| formula | symmetry | case | theory | remark | lowest principal elastic dipole moment at charge 0 (positive sign: defect expands the lattice) [eV] | middle principal value of the elastic dipole tensor Pij at q = 0 (positive = expands the crystal) [eV] | largest eigenvalue of the defect force-dipole tensor at charge 0 (positive when the defect expands the lattice) [eV] |
|---|---|---|---|---|---|---|---|
| wurtzite GaN | P63mc | Ca on Ga's site next to interstitial H, in its lowest form at each charge | r2SCAN | not checked against measurements | 14.0 | 16.6 | 17.5 |